When tetragonal Bi2CoIrZr2 (space group I-42d) is calculated with r²SCAN+rVV10, the ΔEf is -0.59 eV/atom.

We ran r2SCAN on orthorhombic CoSiTa (space group Pnma) and found that its ΔEf is -0.68 eV/atom.

When monoclinic ordered Sr0.5Ca0.5Be2Si2 (space group P2/m) (spin polarization neglected) is calculated with r2SCAN, the ΔEf is -0.23 eV/atom.

When trigonal CeGaO6Sb (space group P312) is calculated with r2SCAN, the ΔEf is -2.39 eV/atom.

When Ca3Al2P4 (space group C2/c) is calculated with r2SCAN, the ΔEf is -1.19 eV/atom.

We ran r2SCAN on cubic H3LuRh (space group Pm-3m) and found that its ΔEf is -0.56 eV/atom.

When tetragonal Cl2IK (space group P4/mmm) is calculated with r²SCAN+rVV10, the ΔEf is -1.25 eV/atom.

We ran r2SCAN on LiNiGa2 (space group Fm-3m) and found that its ΔEf is -0.38 eV/atom.

We ran r²SCAN+rVV10 on trigonal HgKLiS2 (space group P3m1) and found that its ΔEf is -1.01 eV/atom.

We ran r2SCAN on tetragonal AuLi2Pd (space group I4/mmm) and found that its ΔEf is -0.51 eV/atom.

When rhombohedral B6CsO12Sb (space group R-3) is calculated with r²SCAN+rVV10, the ΔEf is -2.43 eV/atom.

We ran r2SCAN on IrOsO4 (space group Cmmm) and found that its ΔEf is -1.03 eV/atom.

When hexagonal B4CRe3 (space group P-6m2) is calculated with r2SCAN, the ΔEf is -0.33 eV/atom.

When monoclinic BaCsP7 (space group P21/m) is calculated with r²SCAN+rVV10, the ΔEf is -0.55 eV/atom.

When CsCuICl2 (space group I4/mcm) is calculated with r²SCAN+rVV10, the ΔEf is -1.24 eV/atom.

When tetragonal ClPmTe (space group P4/nmm) is calculated with r²SCAN+rVV10, the ΔEf is -2.21 eV/atom.

We ran r2SCAN on half-Heusler FeSbV and found that its ΔEf is -0.12 eV/atom.

When Ra3Ga3NbSi2O14 (space group P1) is calculated with r2SCAN, the ΔEf is -2.81 eV/atom.

We ran r²SCAN+rVV10 on rhombohedral K2O3Te (space group R3) and found that its ΔEf is -1.58 eV/atom.

When tetragonal Cl5Cs3I2Pb2 (space group I4/mmm) is calculated with r²SCAN+rVV10, the ΔEf is -1.74 eV/atom.

We ran r2SCAN on tetragonal Be2S4Si (space group I-42m) and found that its ΔEf is -0.98 eV/atom.

We ran rev-vdW-DF2 on trigonal As2S6SnTl2 (space group P-3) and found that its ΔEf is -0.35 eV/atom.

When cubic BaPb3Se4 (space group Pm-3m) is calculated with r²SCAN+rVV10, the ΔEf is -1.07 eV/atom.

When hexagonal AuGeSc (space group P63mc) is calculated with r2SCAN, the ΔEf is -0.79 eV/atom.

We ran r²SCAN+rVV10 on KBr3 (space group C2/c) and found that its ΔEf is -1.01 eV/atom.

We ran r2SCAN on tetragonal Ba7Mg (space group P4/mmm) and found that its ΔEf is -0.02 eV/atom.

We ran r2SCAN on rhombohedral Li2Si (space group R-3m) and found that its ΔEf is -0.23 eV/atom.

We ran PBEsol on rhombohedral BiLiSe2 (space group R-3m) and found that its ΔEf is -0.73 eV/atom.

We ran r2SCAN on trigonal BiBr3Cl3Li3 (space group P31m) and found that its ΔEf is -1.52 eV/atom.

We ran r2SCAN on tetragonal Ca2Ge2In (space group P4/mbm) and found that its ΔEf is -0.62 eV/atom.

When tetragonal CrF4In (space group P4/mmm) is calculated with r2SCAN, the ΔEf is -2.64 eV/atom.

When monoclinic F3SeTa (space group Cc) is calculated with r²SCAN+rVV10, the ΔEf is -2.62 eV/atom.